First-principles data

r2SCAN meta-GGA predicts that Li<sub>3</sub>MoO<sub>3</sub>F<sub>3</sub> (R3) (P = 4.5 GPa) has a lowest Γ-point phonon frequency excluding acoustic modes (imaginary reported as negative) of 180.8 1/cm, a mean high-frequency relative permittivity of 2.934, a mean long-wavelength refractive index of 1.713 and a birefringence Δn (n<sub>e</sub> − n<sub>o</sub>) of -0.143. rVV10 predicts that TaReS<sub>3</sub>Te (P3m1) has a lowest Γ-point phonon frequency excluding acoustic modes (imaginary reported as negative) of 20.39 1/cm.